{"compound": "SiTe₃", "space_group": "Pna2₁", "method": "r2SCAN", "crystallographic density D_x [g/cm³]": 4.55, "E_hull (compound itself excluded from the hull) [meV per atom]": 6, "atomization energy per atom [eV per atom]": 2.94}
{"compound": "LiAgF₄", "space_group": "Pbcm", "method": "r2SCAN", "crystallographic density D_x [g/cm³]": 4.45, "E_hull (compound itself excluded from the hull) [meV per atom]": 7, "atomization energy per atom [eV per atom]": 3.19}
{"compound": "MnIr", "space_group": "P4/mmm", "method": "PBEsol", "crystallographic density D_x [g/cm³]": 15.98, "E_hull (compound itself excluded from the hull) [meV per atom]": -95, "density of states at the Fermi energy [per eV per atom]": 0.39}
{"compound": "ZrB₈", "space_group": "Cm", "method": "r2SCAN", "crystallographic density D_x [g/cm³]": 3.99, "E_hull (compound itself excluded from the hull) [meV per atom]": 101}
{"compound": "HgGa₂S₂", "space_group": "P3̄m1", "method": "r2SCAN+rVV10", "crystallographic density D_x [g/cm³]": 6.04, "E_hull (compound itself excluded from the hull) [meV per atom]": 7, "atomization energy per atom [eV per atom]": 3.20, "density of states at the Fermi energy [per eV per atom]": 0.06}
{"compound": "InAlNbTe₅", "space_group": "P2₁", "method": "r2SCAN+rVV10", "crystallographic density D_x [g/cm³]": 5.46, "E_hull (compound itself excluded from the hull) [meV per atom]": 23, "atomization energy per atom [eV per atom]": 3.69, "density of states at the Fermi energy [per eV per atom]": 0.11}
{"compound": "WReCo₂", "space_group": "Amm2", "method": "r2SCAN", "crystallographic density D_x [g/cm³]": 15.28, "E_hull (compound itself excluded from the hull) [meV per atom]": 294, "atomization energy per atom [eV per atom]": 5.95, "density of states at the Fermi energy [per eV per atom]": 0.78}
{"compound": "GaMoTe₂", "space_group": "P1̄", "method": "r2SCAN+rVV10", "crystallographic density D_x [g/cm³]": 5.23, "E_hull (compound itself excluded from the hull) [meV per atom]": 48, "atomization energy per atom [eV per atom]": 3.81}
{"compound": "Sr₄NiO₅", "space_group": "C2/m", "method": "r2SCAN+U", "crystallographic density D_x [g/cm³]": 5.29, "E_hull (compound itself excluded from the hull) [meV per atom]": 41}
{"compound": "Mg₃Fe₁₃V₈O₃₂", "space_group": "C2/m", "method": "r2SCAN", "crystallographic density D_x [g/cm³]": 4.88, "E_hull (compound itself excluded from the hull) [meV per atom]": -8, "atomization energy per atom [eV per atom]": 5.62}
{"compound": "La₂Fe₃Sn₅", "space_group": "P2", "method": "r2SCAN", "crystallographic density D_x [g/cm³]": 7.24, "E_hull (compound itself excluded from the hull) [meV per atom]": 67, "atomization energy per atom [eV per atom]": 4.20, "density of states at the Fermi energy [per eV per atom]": 0.53}
{"compound": "GeBi₂Po₂Te₂", "space_group": "R3̄m", "method": "r2SCAN+D4", "crystallographic density D_x [g/cm³]": 8.23, "E_hull (compound itself excluded from the hull) [meV per atom]": 22}
{"compound": "CaIr₂O₅", "space_group": "Pnma", "method": "r2SCAN", "crystallographic density D_x [g/cm³]": 9.50, "E_hull (compound itself excluded from the hull) [meV per atom]": 126, "atomization energy per atom [eV per atom]": 5.23, "density of states at the Fermi energy [per eV per atom]": 0.36}
{"compound": "LaBi₃O₆", "space_group": "P1̄", "method": "r2SCAN+rVV10", "crystallographic density D_x [g/cm³]": 8.03, "E_hull (compound itself excluded from the hull) [meV per atom]": 85, "atomization energy per atom [eV per atom]": 4.79}
{"compound": "Fe₅PdGa₆", "space_group": "Immm", "system": "spin-restricted", "method": "r2SCAN", "crystallographic density D_x [g/cm³]": 9.21, "atomization energy per atom [eV per atom]": 3.62, "density of states at the Fermi energy [per eV per atom]": 0.95}
{"compound": "Mn₂CoZn", "space_group": "P4/mmm", "method": "r2SCAN", "crystallographic density D_x [g/cm³]": 7.44, "E_hull (compound itself excluded from the hull) [meV per atom]": 53, "atomization energy per atom [eV per atom]": 3.30, "density of states at the Fermi energy [per eV per atom]": 0.56}
{"compound": "Mn3In5O12", "space_group": "P-6m2", "method": "r2SCAN", "crystallographic density D_x [g/cm³]": 6.42, "E_hull (compound itself excluded from the hull) [meV per atom]": 35, "atomization energy per atom [eV per atom]": 4.69}
{"compound": "InS (indium monosulfide)", "space_group": "Pnnm", "method": "r2SCAN", "crystallographic density D_x [g/cm³]": 4.91, "E_hull (compound itself excluded from the hull) [meV per atom]": -37, "atomization energy per atom [eV per atom]": 3.38, "measured": "density = 5.2 g/cm³ (orthorhombic, 298 K)"}
{"compound": "SrC3", "space_group": "C2/m", "method": "r2SCAN+rVV10", "crystallographic density D_x [g/cm³]": 3.29, "E_hull (compound itself excluded from the hull) [meV per atom]": 6, "atomization energy per atom [eV per atom]": 6.40, "density of states at the Fermi energy [per eV per atom]": 0.15}
{"compound": "Au₄MoO₄", "space_group": "Pca2₁", "method": "r2SCAN", "crystallographic density D_x [g/cm³]": 11.84, "E_hull (compound itself excluded from the hull) [meV per atom]": 37, "atomization energy per atom [eV per atom]": 4.32, "density of states at the Fermi energy [per eV per atom]": 0.22}
{"compound": "Nb₂MoO₆", "space_group": "Pbcn", "method": "r2SCAN", "crystallographic density D_x [g/cm³]": 6.13, "E_hull (compound itself excluded from the hull) [meV per atom]": 39, "atomization energy per atom [eV per atom]": 6.51, "density of states at the Fermi energy [per eV per atom]": 0.22}
{"compound": "Ni₂WO₆", "space_group": "P1̄", "method": "r2SCAN+U", "crystallographic density D_x [g/cm³]": 6.90, "E_hull (compound itself excluded from the hull) [meV per atom]": 83, "density of states at the Fermi energy [per eV per atom]": 0.15}
{"compound": "BaMo₂O₆", "space_group": "Pnma", "method": "r2SCAN", "crystallographic density D_x [g/cm³]": 6.00, "E_hull (compound itself excluded from the hull) [meV per atom]": 59, "atomization energy per atom [eV per atom]": 5.86, "density of states at the Fermi energy [per eV per atom]": 0.15}
{"compound": "MgAuInSe2", "space_group": "P21/m", "method": "r2SCAN+rVV10", "crystallographic density D_x [g/cm³]": 7.03, "E_hull (compound itself excluded from the hull) [meV per atom]": 50, "atomization energy per atom [eV per atom]": 3.55, "density of states at the Fermi energy [per eV per atom]": 0.08}
{"compound": "ScRhCu2", "space_group": "Pma2", "method": "r2SCAN", "crystallographic density D_x [g/cm³]": 8.10, "E_hull (compound itself excluded from the hull) [meV per atom]": 48, "atomization energy per atom [eV per atom]": 4.80, "density of states at the Fermi energy [per eV per atom]": 0.31}
{"compound": "PdGaAlO₅", "space_group": "Pnnm", "method": "r2SCAN", "crystallographic density D_x [g/cm³]": 4.77, "atomization energy per atom [eV per atom]": 4.87}
{"compound": "Mo₄Ir₅Ge", "space_group": "P2₁/m", "method": "r2SCAN", "crystallographic density D_x [g/cm³]": 16.02, "E_hull (compound itself excluded from the hull) [meV per atom]": 81, "atomization energy per atom [eV per atom]": 6.46, "density of states at the Fermi energy [per eV per atom]": 0.53}
{"compound": "In₂WN₄", "space_group": "Pmn2₁", "system": "spin-restricted", "method": "r2SCAN", "crystallographic density D_x [g/cm³]": 6.63, "atomization energy per atom [eV per atom]": 4.71}
{"compound": "SrGa₂Sn₃", "space_group": "Pnma", "method": "r2SCAN", "crystallographic density D_x [g/cm³]": 5.82, "E_hull (compound itself excluded from the hull) [meV per atom]": -2, "atomization energy per atom [eV per atom]": 3.23, "density of states at the Fermi energy [per eV per atom]": 0.01}
{"compound": "ZrRu₂O₆", "space_group": "P6₃/mcm", "method": "r2SCAN", "crystallographic density D_x [g/cm³]": 6.30, "E_hull (compound itself excluded from the hull) [meV per atom]": 159, "atomization energy per atom [eV per atom]": 5.81}
{"compound": "YMg3AsP2", "space_group": "R-3m", "method": "r2SCAN+rVV10", "crystallographic density D_x [g/cm³]": 3.14, "E_hull (compound itself excluded from the hull) [meV per atom]": 46, "atomization energy per atom [eV per atom]": 3.91}
{"compound": "Cu₂SiO₃", "space_group": "P2₁", "method": "r2SCAN", "crystallographic density D_x [g/cm³]": 4.30, "E_hull (compound itself excluded from the hull) [meV per atom]": 49, "atomization energy per atom [eV per atom]": 5.22}